- ordered Cd0.8Hg0.2O (space group C2/m, #12), (100) facet, film thickness 9.6 Å: PBEsol surface energy σ 1.44 J/m^2
- RbSnCl3 (rubidium tin trichloride) (space group P21/m, #11), (100) facet, film thickness 22.0 Å: MACE-MPA-0+D3(BJ) (machine-learned potential) surface energy σ 0.22 J/m^2
- VB (vanadium monoboride) (space group I41/amd, #141), (110) facet, film thickness 6.3 Å: MS-PBEl (remark: doubtful: it includes the strain energy of another functional's geometry) surface energy σ 3.48 J/m^2
- NiCo3Ru2 (space group P3m1, #156), (11-20) facet, film thickness 3.9 Å: HSE06 (remark: doubtful: it includes the strain energy of another functional's geometry) surface energy σ 2.27 J/m^2